Ti7TaC8 (Fm-3m); r²SCAN; enthalpy of formation: -1.0 eV/atom
Ti3C2Sb (P63/mmc, hexagonal); r²SCAN; enthalpy of formation: -0.9 eV/atom
IrMgGe (Pnma, orthorhombic); r²SCAN; enthalpy of formation: -0.5 eV/atom
MgO (P-6m2, hexagonal); r²SCAN; enthalpy of formation: -2.9 eV/atom [expt.: MgO (Fm-3m): formation enthalpy = -601.6 kJ/mol]
MgInO5P (Pnnm, orthorhombic); r2SCAN+rVV10; enthalpy of formation: -2.4 eV/atom
Ru4CuPb3O14 (R-3m, rhombohedral); GGA-PBEsol; enthalpy of formation: -1.1 eV/atom
TaTiS (Pmm2, orthorhombic); r²SCAN; enthalpy of formation: -1.1 eV/atom
ZnCu4 (Immm, orthorhombic), no spin; r²SCAN; enthalpy of formation: 0.0 eV/atom
LiSi6N4 (Cc); r²SCAN; enthalpy of formation: -0.9 eV/atom
PbBi5O19N4F (P1, triclinic); optB86b-vdW; enthalpy of formation: -0.9 eV/atom
Ga2Be4Th5Si5 (P-3m1, trigonal); r²SCAN; enthalpy of formation: -0.6 eV/atom
TiSc3As4 (R-3m, rhombohedral); r²SCAN; enthalpy of formation: -1.4 eV/atom
Ag4Zn4Sn3O12 (R3m); r²SCAN; enthalpy of formation: -1.3 eV/atom
GaRh2Mg (P63/mmc, hexagonal); r²SCAN; enthalpy of formation: -0.5 eV/atom
Ga2SeS (R3m, rhombohedral); HSE06+D3; enthalpy of formation: -0.7 eV/atom
Mg4CuO5 (Pnnm, orthorhombic); r2SCAN+U; enthalpy of formation: -2.6 eV/atom
AlZn2 (P-3m1, trigonal); GGA-PBEsol; enthalpy of formation: 0.0 eV/atom
In2AuAgS4 (I-42m, tetragonal); r2SCAN+rVV10; enthalpy of formation: -0.5 eV/atom
Al2BeO4 (Fd-3m, cubic); r²SCAN; enthalpy of formation: -3.2 eV/atom [expt.: Al2BeO4 (chrysoberyl, Pnma): formation enthalpy = -549.8 kcal/mol]
Pt2Zr2Sc (I4/mmm, tetragonal); r²SCAN; enthalpy of formation: -1.0 eV/atom
Na3HI2 (Cmcm, orthorhombic), no spin; r2SCAN+rVV10; enthalpy of formation: -1.0 eV/atom
Ni5KGe3 (P4/mmm, tetragonal); r²SCAN; enthalpy of formation: -0.2 eV/atom
PtZr2La (P42/nbc, tetragonal); r²SCAN; enthalpy of formation: -0.5 eV/atom
Ga4NbZr (Pmc21, orthorhombic); r²SCAN; enthalpy of formation: -0.5 eV/atom